formula & symmetry & case & method & remark & result \\
\hline
YAuIn & P31m & neutral Au-on-Y antisite, 27-atom cell & TASK & - & near-Fermi-level density of states (DOS, window half-width ≈ 0.4 eV) 0.388 states/eV per atom \\
TaNb2C3 & C2/m & neutral Nb vacancy (site 1 of 3), 36-atom cell, from the pure elements & DFT (PBEsol) & - & formation enthalpy 4.7 eV \\
Co$_{3}$NiTi$_{2}$ & R$\bar{3}$m, No. 166 & Ti-site Mo, 1 in 8 & HSE12 & - & spin polarization near E$_{F}$ -8.51 %; total spin moment m$_{s}$ of the cell 16.08 μB; largest local magnetic moment (spin contribution) 2.077 μB \\
PdTi$_{2}$Zn & F$\bar{4}$3m, No. 216 & Zn-site Ga, 1 in 8 & r²SCAN+D3(BJ) & - & near-Fermi-level density of states (DOS, window half-width ≈ 0.4 eV) 0.703 states/eV per atom; spin polarization near E$_{F}$ 58.25 %; total spin moment m$_{s}$ of the cell 19.45 μB; largest local magnetic moment (spin contribution) 1.284 μB \\
Mn6Ga5 & P63/mmc & neutral H interstitial, 44-atom cell, Ga-rich & optPBE-vdW & doubtful: it includes the strain energy of another functional's geometry & formation enthalpy 0.3 eV \\
IrRu$_{7}$Si$_{8}$ & Fmmm, No. 69 & neutral antisite Ir on the Si sublattice (next to 1 Ir, 7 Ru and 6 Si), 32-atom cell, from the pure elements & DFT (PBEsol) & - & formation enthalpy 3.0 eV \\
Al$_{3}$AsIn$_{3}$P$_{5}$ & Pmm2, No. 25 & - & MN15 & - & theoretical max. energy gap near E$_{F}$ 2.998 eV; theoretical E$_{LUMO}$ − E$_{HOMO}$ 2.998 eV \\
Ag$_{2}$S$_{5}$Sr$_{2}$Zr & C2/m, No. 12 & (010) surface plane, 7.7 Å film & r2SCAN meta-GGA & - & surface energy per unit area 0.6 J m-2 \\